Calculated properties

Mg2Zr2Ti (I4/mmm) by r2SCAN meta-GGA → G 41 GPa, Young's modulus 101 GPa
La4Zn2O (I4/mmm) by r2SCAN+rVV10 → G 23 GPa, Young's modulus 61 GPa
Sr2AlGe3 (Pnma) by DFT (PBEsol) → G 29 GPa, Young's modulus 72 GPa
CaCuZnGe2 (I-4m2) by r2SCAN meta-GGA → G 47 GPa, Young's modulus 117 GPa
Ca2TaMoO6 (P21/m) by r2SCAN+U+rVV10 → G 88 GPa, Young's modulus 225 GPa
CaYSi2 (Amm2) by r2SCAN meta-GGA → G 55 GPa, Young's modulus 132 GPa
B2 FeAl, spin-paired calculation by r2SCAN meta-GGA → G 118 GPa, Young's modulus 295 GPa; vs expt.: FeAl (Pm-3m): Young's modulus = 260 GPa
NaCN2H (Pbcm) by r2SCAN+rVV10 → G 18 GPa, Young's modulus 46 GPa